Calculated properties

PbGe3TeSe3 (Cm) by PBEsol0 (remark: doubtful: it includes the strain energy of another functional's geometry) => ΔH_mix relative to Ge₄TeSe₃ (R3m) and Pb₄TeSe₃ (R3m) 6.275 meV atom⁻¹